{"compound": "dried amorphous SiO2, with strained, exposed Si and 1.4 free OH per nm²", "system": "gain peak (mostly the antisymmetric Si-O stretch of O bonded to two Si) in the infrared difference spectrum (after less before, reacting groups only, field normal to the surface, 20 cm-1 line width) of the step O-H* + SiMe3(NMe2) → O-SiMe3* + HNMe2, 1.5 nm² cell", "method": "r2SCAN+rVV10", "remark": "not checked against measurements; one small patch, and a learned potential made the glass; the product may have lower forms", "gain in integrated IR intensity per cell, taken as that of one line of matching height [km/mol]": 140}
{"compound": "Si(001)-(2×1) surface terminated with hydrogen except at the reaction site", "system": "gain peak (mostly the symmetric Si-H stretch of SiH3 bonded to Ge) in the infrared difference spectrum (after less before, reacting groups only, field normal to the surface, 20 cm-1 line width) of the step Si2H6(g) → SiH3* + SiH3* (at neighbouring atoms of two dimers in one row (bare Si and bare Ge)), in-plane cell area of 2.4 nm²", "method": "r2SCAN+rVV10", "remark": "not checked against measurements; this method's intensities are noisy on Si and Ge, and weak ones by twofold or more; the product may have lower forms", "gain in integrated IR intensity per cell, taken as that of one line of matching height [km/mol]": 42}